Simulation summary

| Compound | Space group | System | Functional | Remark | Surface energy [J/m²] |
|---|---|---|---|---|---|
| HfTiO4 | P21212 | (010) surface, 5.1 Å film | GGA-PBE | doubtful: it includes the strain energy of another functional's geometry | 1.02 |